DFT results

Q: What does a calculation of effective masses (r2SCAN on HSE06's structure, without spin-orbit coupling) give for SbAsO4 [P21/m]?
A: The hole mass in the lightest direction is 0.45 mₑ, the hole mass in the heaviest direction is 5.36 mₑ, the holes' distance to the next band at their edge is 0.04 eV, the electrons' least distance to the next band, among the states near their edge is 0.00 eV and the holes' least distance to the next band, among the states near their edge is 0.00 eV.